According to PBE+U, AuGdBaSe₃ in Cmcm has a magnetization M of 1.17 μB per atom.